First-principles data

PBEsol predicts that O diffusion along the Σ27 (115)[1-10] symmetric tilt grain boundary in fcc Cu (remark: the same calculation in r2SCAN missed its lab check) has an activation energy including any defect formation (along [1-10]) of 0.37 eV, an activation energy including any defect formation (along [55-2]) of 1.31 eV, an activation energy in the easiest direction minus the bulk's of -0.20 eV and an activation energy in the easiest direction minus the bulk's, plus the segregation energy of -1.00 eV.